{"compound": "Rb2CaBrClI2", "space_group": "Immm", "method": "HSE06", "remark": "doubtful: the cell and its end members may not have kept one structure", "mixing energy relative to Rb₂CaCl₂I₂ and Rb₂CaBr₂I₂ in the I4/mmm structure [meV/atom]": 0.431}